Simulation summary

Within PBEsol, HgPbSnO2Cl2 in Cm (remark: doubtful: the cell and its end members may not have kept one structure) is found to have an energy of mixing from Pb2HgO2Cl2 and Sn2HgO2Cl2 in the C2/m structure of -4.111 meV/atom.